a-InGaZnO4 (low density, 5.24 g/cc), O atom (bonded to 2 In and 1 Ga; 2.18 Å from the defect) at an O vacancy (charge 0; the missing O was bonded to 1 In, 1 Ga and 1 Zn; nearest metals Ga at 1.4 Å, Zn at 1.8 Å, In at 2.2 Å, Zn at 3.0 Å and In at 3.5 Å) / DFT (r2SCAN) (remark: not checked against measurements; a learned potential made the glass; with the core hole its sign may differ) / initial-state O 1s binding-energy shift (relative to its element's mean in the defect-free film): 0.03 eV / initial-state O 1s binding-energy shift (relative to the same atom without the defect): 0.10 eV